Calculated properties

Formula & Symmetry & Method & Remark & Result & experiment \\
\hline
CeBaSe$_4$ & C2/m & DFT-HSE06 & - & max abs(m) in Ce atomic spheres 0.92 Bohr magnetons & - \\
CaLa4As5 & Immm & r2SCAN+rVV10 & metallic, and in good metals electrons carry most of the heat & Pugh's ductility index (B/G) 2.13; compressional wave velocity 4.38 km/s; v$_t$ 2.35 km/s; mean sound speed 2.62 km/s; Debye characteristic temperature 254 K; minimum lattice thermal conductivity 0.53 W/mK & - \\
VAlSr$_2$O$_5$ & Ima2 & r2SCAN+U shifted to the HSE06 gap & - & theoretical onset–gap separation (E$_{onset}$ − E$_{gap}$) 0.24 eV; E$_{onset}$ (direct absorption, α = 10/μm) 5.11 eV; direct absorption coefficient at 589 nm 0.00 per μm; theoretical maximum power conversion efficiency of a 0.5 μm thick solar cell from direct absorption 6.0 % & - \\
Al$_2$ZnCl$_8$ & C2/m & r2SCAN+rVV10 & - & electron effective mass along a direction 16° from [100] 0.69 m_0; conduction-band effective mass along b 1.1 m_0; electron effective mass at 16° from the normal to the ab plane 1.2 m_0 & - \\
CsAgAu2Se2 & C2/m & r2SCAN+rVV10 shifted to the HSE06 gap & - & long-wavelength index of refraction 2.47; ε$_{inf}$ 6.08; n(589 nm) 2.69; long-wavelength birefringence 0.185; birefringence Δn at 589 nm 0.271; E$_{onset}$ (direct absorption, α = 1/μm) 2.55 eV & - \\
cubic potassium hexabromostannate & Fm$\bar{3}$m & r2SCAN+rVV10 & - & average volume of potassium atoms by Bader partitioning 23.8 Å³; average volume of tin atoms by Bader partitioning 14.2 Å³; average volume of bromine atoms by Bader partitioning 37.9 Å³ & - \\
Sr2Cu4Ga3Ge & P-4m2 & DFT-r2SCAN & - & mean Bader charge on strontium atoms 1.38 e; mean Bader charge on copper atoms -0.43 e; mean Bader charge on gallium atoms -0.19 e; mean Bader charge on germanium atoms -0.45 e & - \\
Ni2PdAs & Cmcm & DFT-r2SCAN & - & bare conduction-electron plasma energy E$_p$ 4.32 eV; minimum unscreened ħω_p over polarizations 3.64 eV; lowest plasmon energy 19.07 eV; plasmonic figure of merit −ε′/ε″ at 633 nm 0.24; solar absorptivity of the opaque material 41 %; luminous transmittance T$_{lum}$ for a 10 nm thin film 30 % & - \\
Ga$_2$Au$_3$Pd$_3$ & P$\bar{6}$2m & DFT-r2SCAN & - & real part of the dielectric function at 633 nm -5.5; imaginary permittivity ε″ at 633 nm 10 & - \\
BYF (BaY$_2$F$_8$) & P4/mmm & r2SCAN shifted to the HSE06 gap & - & n(E ⊥ c) at 589 nm 1.48; c-axis refractive index at 589 nm 1.49 & BaY2F8 (monoclinic, C2/m): refractive index = 1.51 (at 1000 nm, average over directions) \\
MnFe2CuN & P4/mmm & DFT-r2SCAN & - & compression modulus 174 GPa & - \\
MgNa$_2$Si$_5$O$_{12}$ pyroxene & - & r2SCAN + SOC & - & r²SCAN energy gap with spin-orbit interaction 5.92 eV & - \\
Na2Ti6O13 & C2/m & r2SCAN shifted to the HSE06 gap & - & E$_{onset}$ (direct absorption, α = 1/μm) 4.66 eV; theoretical onset–gap separation (E$_{onset}$ − E$_{gap}$) 0.00 eV; E$_{onset}$ (direct absorption, α = 10/μm) 4.73 eV; direct absorption coefficient at 589 nm 0.00 per μm; theoretical maximum power conversion efficiency of a 0.5 μm thick solar cell from direct absorption 0.0 % & - \\
PdNi$_2$Sc & P4/mmm & DFT-r2SCAN & - & single-crystal elastic constant C11 235 GPa; single-crystal elastic constant C12 127 GPa; single-crystal elastic constant C13 124 GPa; single-crystal elastic constant C33 227 GPa; single-crystal elastic constant C44 99.5 GPa; single-crystal elastic constant C66 87.4 GPa & - \\
RuMn$_4$Cr & C2 & DFT-r2SCAN & - & worst-axis resistivity scaling figure of merit ρ$_0$ × λ 50.7 ×10⁻¹⁶ Ω m² & - \\
Zr$_4$InN$_3$ & P6$_3$/mmc & DFT-r2SCAN & - & N(E$_F$) 0.25 per eV per atom & - \\